| formula | system | method | remark | result |
|---|---|---|---|---|
| reaction Ru(chd)(CO)3* + O* → Ru(CO)3* + cyclo[CH(O)CH2CH2CHCHCH]* on Ru(0001) | chd: 1,3-cyclohexadiene | harmonic transition-state theory on rev-vdW-DF2 | this method missed its lab check on barriers; only an estimate, as no saddle converged | log10(kf/s⁻¹) at 200 °C, per site at unit coverages -12.3; log10(kf/s⁻¹) at 300 °C, per site at unit coverages -7.5; log10(kf/s⁻¹) at 400 °C, per site at unit coverages -4.0; lg(k_rev/s⁻¹) at 300 °C, site-normalised, unit coverages -5.9 |
| the reaction CH3C(CH)NC(CH3)(O)NC(CH2)CH2* → CH3C(CH)NC(CH3)NC(CH2)CH2* + O* on Cu(111) | - | harmonic transition-state theory on RPBE//rev-vdW-DF2 | - | 200 °C forward rate constant, log10(k/s⁻¹) 9.5; 300 °C forward rate constant, log10(k/s⁻¹) 10.2; 400 °C forward rate constant, log10(k/s⁻¹) 10.6; lg(k_rev/s⁻¹) at 300 °C, site-normalised, unit coverages 1.3 |
| bond scission of adsorbed HCN that gives CN* and H* on cobalt (0001) | - | harmonic transition-state theory on rev-vdW-DF2 | this method missed its lab check on barriers | 200 °C forward rate constant, log10(k/s⁻¹) 5.0; 300 °C forward rate constant, log10(k/s⁻¹) 6.6; 400 °C forward rate constant, log10(k/s⁻¹) 7.7; lg(k_rev/s⁻¹) at 300 °C, site-normalised, unit coverages 5.9; log10 of the probability of reaction per surface impingement from the gas at 300 °C 0.0 |
| dissociation of adsorbed CH3NCH2 into adsorbed CH3NCH and H on the Al/Ir-terminated IrAl(110) surface | - | harmonic transition-state theory on optB88-vdW//rev-vdW-DF2 | the same calculation in rev-vdW-DF2 missed its lab check on barriers; the saddle has no imaginary mode on a rigid slab | 200 °C forward rate constant, log10(k/s⁻¹) 7.5; 300 °C forward rate constant, log10(k/s⁻¹) 8.5; 400 °C forward rate constant, log10(k/s⁻¹) 9.2; lg(k_rev/s⁻¹) at 300 °C, site-normalised, unit coverages 3.6; log10 of the probability of reaction per surface impingement from the gas at 300 °C 0.0 |
| dissociation of adsorbed AlCl3I into AlCl3* and I* on Al-terminated Al3Ta(110) | - | harmonic transition-state theory on r2SCAN+rVV10//rev-vdW-DF2 | the same calculation in rev-vdW-DF2 missed its lab check on barriers | 200 °C forward rate constant, log10(k/s⁻¹) 6.3; 300 °C forward rate constant, log10(k/s⁻¹) 7.4; 400 °C forward rate constant, log10(k/s⁻¹) 8.1; lg(k_rev/s⁻¹) at 300 °C, site-normalised, unit coverages -1.8 |
| bond scission of adsorbed RhCl(CO) that gives Rh(CO)* and Cl* on rhodium (211) | - | harmonic transition-state theory on RPBE//rev-vdW-DF2 | - | 200 °C forward rate constant, log10(k/s⁻¹) 12.3; 300 °C forward rate constant, log10(k/s⁻¹) 12.4; 400 °C forward rate constant, log10(k/s⁻¹) 12.6; lg(k_rev/s⁻¹) at 300 °C, site-normalised, unit coverages 9.7 |
| the reaction Al(CH3)Br* → AlBr* + CH3* on Mo(110) | - | harmonic transition-state theory on rev-vdW-DF2 | this method missed its lab check on barriers; a bond is so stretched that an adsorbate may be little more than its pieces; the barrier may be far too high, as the path may not begin at the reactant's lowest pose; no saddle, as the path falls straight to the products | 200 °C forward rate constant, log10(k/s⁻¹) 3.8; 300 °C forward rate constant, log10(k/s⁻¹) 5.2; 400 °C forward rate constant, log10(k/s⁻¹) 6.1 |
| reaction CH3C* → CH2C* + H* on Si-terminated ZrSi2(021) (axes c < a < b) | - | harmonic transition-state theory on rev-vdW-DF2 | this method missed its lab check on barriers | 200 °C forward rate constant, log10(k/s⁻¹) 4.7; 300 °C forward rate constant, log10(k/s⁻¹) 6.0; 400 °C forward rate constant, log10(k/s⁻¹) 6.9; lg(k_rev/s⁻¹) at 300 °C, site-normalised, unit coverages 7.3 |
| CCCC(a) → CCC(a) + C(a) on PtSi(011) (Si termination, b < a < c) | - | harmonic transition-state theory on optB88-vdW//rev-vdW-DF2 | the same calculation in rev-vdW-DF2 missed its lab check on barriers; the surface itself rearranges | 200 °C forward rate constant, log10(k/s⁻¹) -18.0; 300 °C forward rate constant, log10(k/s⁻¹) -12.7; 400 °C forward rate constant, log10(k/s⁻¹) -8.9; lg(k_rev/s⁻¹) at 300 °C, site-normalised, unit coverages 7.3 |
| dissociation of adsorbed HCO into adsorbed CH and O on the Ni/Si-terminated NiSi(111) surface | - | harmonic transition-state theory on r2SCAN+rVV10//rev-vdW-DF2 | the same calculation in rev-vdW-DF2 missed its lab check on barriers | 200 °C forward rate constant, log10(k/s⁻¹) 7.3; 300 °C forward rate constant, log10(k/s⁻¹) 8.4; 400 °C forward rate constant, log10(k/s⁻¹) 9.1; lg(k_rev/s⁻¹) at 300 °C, site-normalised, unit coverages -1.7 |
| reaction Ti(N(CH3)2)3(Cp)* → Ti(N(CH3)2)2(Cp)* + N(CH3)2* on Si-terminated C49-TiSi2(021) (axes a < c < b) | - | harmonic transition-state theory on optB88-vdW//rev-vdW-DF2 | the same calculation in rev-vdW-DF2 missed its lab check on barriers | 200 °C forward rate constant, log10(k/s⁻¹) 2.9; 300 °C forward rate constant, log10(k/s⁻¹) 4.2; 400 °C forward rate constant, log10(k/s⁻¹) 5.2; lg(k_rev/s⁻¹) at 300 °C, site-normalised, unit coverages -5.9; log10 of the probability of reaction per surface impingement from the gas at 300 °C -5.5 |
| the reaction Ti(NH2)I* → Ti(NH2)* + I* on N/Ti-terminated TiN(100) | - | harmonic transition-state theory on rev-vdW-DF2 | this method missed its lab check on barriers | 200 °C forward rate constant, log10(k/s⁻¹) -1.8; 300 °C forward rate constant, log10(k/s⁻¹) 0.9; 400 °C forward rate constant, log10(k/s⁻¹) 2.8; lg(k_rev/s⁻¹) at 300 °C, site-normalised, unit coverages 13.1 |
| decomposition of adsorbed CH3OH to adsorbed CH3 and adsorbed OH on Al/Co-terminated CoAl(110) | - | harmonic transition-state theory on RPBE//rev-vdW-DF2 | the program warned about an electronic state | 200 °C forward rate constant, log10(k/s⁻¹) 0.8; 300 °C forward rate constant, log10(k/s⁻¹) 2.9; 400 °C forward rate constant, log10(k/s⁻¹) 4.5; lg(k_rev/s⁻¹) at 300 °C, site-normalised, unit coverages -3.7; log10 of the probability of reaction per surface impingement from the gas at 300 °C -12.2 |
| reaction Ru(acac)(CO)* → Ru(acac)* + CO* on Al-terminated RuAl(100) | acac: acetylacetonate | harmonic transition-state theory on r2SCAN+rVV10//rev-vdW-DF2 | the same calculation in rev-vdW-DF2 missed its lab check on barriers; the saddle has no imaginary mode on a rigid slab; the barrier may be too low, as DFT didn't follow the whole path | 200 °C forward rate constant, log10(k/s⁻¹) -14.1; 300 °C forward rate constant, log10(k/s⁻¹) -9.5; 400 °C forward rate constant, log10(k/s⁻¹) -6.3; lg(k_rev/s⁻¹) at 300 °C, site-normalised, unit coverages 3.8 |
| surface decomposition of CH3C(CH3)CH3* to CH3C(CH2)CH3* + H* on the Si termination of tetragonal-phase WSi2(112) | - | harmonic transition-state theory on rev-vdW-DF2 | this method missed its lab check on barriers | 200 °C forward rate constant, log10(k/s⁻¹) -5.0; 300 °C forward rate constant, log10(k/s⁻¹) -2.0; 400 °C forward rate constant, log10(k/s⁻¹) 0.2; lg(k_rev/s⁻¹) at 300 °C, site-normalised, unit coverages 0.1 |
| decomposition of adsorbed SiClN(C(CH3)(NCH3))(CH3) to adsorbed N,N'-dimethylacetamidinate and adsorbed SiCl over Si-terminated NiSi2(111) | Me-amd: N,N'-dimethylacetamidinate | harmonic transition-state theory on optB88-vdW//rev-vdW-DF2 | the same calculation in rev-vdW-DF2 missed its lab check on barriers | 200 °C forward rate constant, log10(k/s⁻¹) 4.4; 300 °C forward rate constant, log10(k/s⁻¹) 5.9; 400 °C forward rate constant, log10(k/s⁻¹) 7.0; lg(k_rev/s⁻¹) at 300 °C, site-normalised, unit coverages 6.5 |
| dissociation of adsorbed C2H2 into CHC* and H* on Si-terminated CoSi2(111) | - | harmonic transition-state theory on r2SCAN+rVV10//rev-vdW-DF2 | the same calculation in rev-vdW-DF2 missed its lab check on barriers | 200 °C forward rate constant, log10(k/s⁻¹) -5.0; 300 °C forward rate constant, log10(k/s⁻¹) -1.8; 400 °C forward rate constant, log10(k/s⁻¹) 0.5; lg(k_rev/s⁻¹) at 300 °C, site-normalised, unit coverages 4.3; log10 of the probability of reaction per surface impingement from the gas at 300 °C 0.0 |
| bond scission of adsorbed Ir(CH2CHCH2) that gives Ir(CH2CHCH)* and H* on iridium (211) | - | harmonic transition-state theory on r2SCAN+rVV10//rev-vdW-DF2 | the same calculation in rev-vdW-DF2 missed its lab check on barriers | 200 °C forward rate constant, log10(k/s⁻¹) 9.6; 300 °C forward rate constant, log10(k/s⁻¹) 10.2; 400 °C forward rate constant, log10(k/s⁻¹) 10.6; lg(k_rev/s⁻¹) at 300 °C, site-normalised, unit coverages 5.6 |
| bond scission of adsorbed CH2C(CH2)O that gives CH2C(CH)O* and H* on platinum (111) | - | harmonic transition-state theory on RPBE//rev-vdW-DF2 | - | 200 °C forward rate constant, log10(k/s⁻¹) 6.0; 300 °C forward rate constant, log10(k/s⁻¹) 7.4; 400 °C forward rate constant, log10(k/s⁻¹) 8.3; lg(k_rev/s⁻¹) at 300 °C, site-normalised, unit coverages 6.9 |
| dissociation of adsorbed CH3CH2CH2 into adsorbed CH3CH2CH and H on Mo/N-terminated β-Mo2N(001) | - | harmonic transition-state theory on rev-vdW-DF2 | this method missed its lab check on barriers | 200 °C forward rate constant, log10(k/s⁻¹) 8.3; 300 °C forward rate constant, log10(k/s⁻¹) 9.1; 400 °C forward rate constant, log10(k/s⁻¹) 9.6; lg(k_rev/s⁻¹) at 300 °C, site-normalised, unit coverages 5.5 |
| dissociation of adsorbed Al(CH3)BrCl into Al(CH3)Br* and Cl* on Al-terminated Al3Ti(110) | - | harmonic transition-state theory on RPBE//rev-vdW-DF2 | - | 200 °C forward rate constant, log10(k/s⁻¹) 10.6; 300 °C forward rate constant, log10(k/s⁻¹) 11.0; 400 °C forward rate constant, log10(k/s⁻¹) 11.3; lg(k_rev/s⁻¹) at 300 °C, site-normalised, unit coverages 11.9; log10 of the probability of reaction per surface impingement from the gas at 300 °C 0.0 |
| elementary step CH2NH2* → CHNH2* + H* on the Ru/Si-terminated (110) surface of RuSi in the CsCl structure type | - | harmonic transition-state theory on optB88-vdW//rev-vdW-DF2 | the same calculation in rev-vdW-DF2 missed its lab check on barriers | 200 °C forward rate constant, log10(k/s⁻¹) 5.1; 300 °C forward rate constant, log10(k/s⁻¹) 6.3; 400 °C forward rate constant, log10(k/s⁻¹) 7.3; lg(k_rev/s⁻¹) at 300 °C, site-normalised, unit coverages 6.9 |
| the reaction Mo(CO)2* → Mo(CO)* + CO* on Si-terminated Mo3Si(110) | - | harmonic transition-state theory on RPBE//rev-vdW-DF2 | no saddle, as the path falls straight to the products | 200 °C forward rate constant, log10(k/s⁻¹) 6.2; 300 °C forward rate constant, log10(k/s⁻¹) 7.3; 400 °C forward rate constant, log10(k/s⁻¹) 8.0; lg(k_rev/s⁻¹) at 300 °C, site-normalised, unit coverages 8.2 |
| reaction Cu(hfac)2* → Cu(hfac)* + hfac* on Al-terminated θ-CuAl2(001) precovered with 3.8 C2H5 per nm² | 1.83 nm² cell, hfac: hexafluoroacetylacetonate | harmonic transition-state theory on r2SCAN+rVV10//rev-vdW-DF2 | the same calculation in rev-vdW-DF2 missed its lab check on clean surfaces' barriers; the surface itself rearranges; may be too fast, as any rise to the separated fragments isn't counted; further bonds break past the saddle | 200 °C forward rate constant, log10(k/s⁻¹) 7.6; 300 °C forward rate constant, log10(k/s⁻¹) 8.3; 400 °C forward rate constant, log10(k/s⁻¹) 8.8; common logarithm of the reaction probability per surface collision from the gas phase at 300 °C, layer blocking not included 0.0 |